Calculated properties

CrPuO4(OH)2 (P-1) was studied in r2SCAN meta-GGA, where its magnetic moment equals 0.4 μB/atom.

Fe2Rh (I4/mmm) was studied in r2SCAN meta-GGA, where its V/N equals 13 Å³ per atom.